First-principles data

We ran r²SCAN on B on the Si sublattice at the Σ5 (210)[001] symmetric tilt GB of NiSi2 with the fluorite structure (substituting for Si 1.9 Å from the boundary plane, one solute atom per 1.30 nm²) (remark: not checked against measurements) and found that its segregation energy from substitutional solution in the NiSi2 bulk (negative when the solute is bound) is -0.42 eV.
We ran r²SCAN on Si substituting for Ni at the metastable form of the coincidence interface of Si-terminated NiSi2(111) with O-terminated α-quartz SiO2(0001) (substituting on the most compressed Ni site, one antisite atom per 0.88 nm², matched at 7:4 surface cells, rotated by 19.1°, SiO2 strained by 2.4% and 2.4%) (remark: not checked against measurements; an idealized interface, with no sites tried inside the SiO2; the partner has distorted; the clean interface may be only metastable) and found that its segregation energy from substitutional solution in the NiSi2 bulk (negative when the solute is bound) is 0.17 eV.
When Ni incorporated on the Si sublattice where Si-terminated NiSi2(111) meets Ta-terminated WC-type TaN(0001) in a coincidence lattice (substituting on the most open Si site, one antisite atom per 0.88 nm², matched at 7:12 surface cells, rotated by 10.9°, TaN strained by -1% and -1%) is calculated with r²SCAN (remark: not checked against measurements; an idealized interface, with no sites tried inside the TaN), the segregation energy from substitutional solution in the NiSi2 bulk (negative when the solute is bound) is 2.35 eV.
We ran r²SCAN on S_Si at the NiSi2(111)/3C-SiC(111) coincidence interface with Si termination on both sides (substituting on the most compressed Si site, one solute atom per 1.13 nm², matched at 9:13 surface cells, rotated by 13.9°, SiC strained by 2.9% and 2.9%) (remark: not checked against measurements; an idealized interface, with no sites tried inside the SiC; the solute relaxes over 1 Å off that site) and found that its segregation energy from substitutional solution in the NiSi2 bulk (negative when the solute is bound) is 0.78 eV.
When B substituting for Si at the coincidence interface of Si-terminated NiSi2(111) with Ti-terminated TiN(111) (one solute atom per 0.88 nm², matched at 7:12 surface cells, rotated by 10.9°, TiN strained by -2.8% and -2.8%) is calculated with RPBE (remark: not checked against measurements; an idealized interface, with no sites tried inside the TiN), the min E_seg vs. substitutional solute in bulk NiSi2 (E_seg < 0: segregation favored) is -0.91 eV.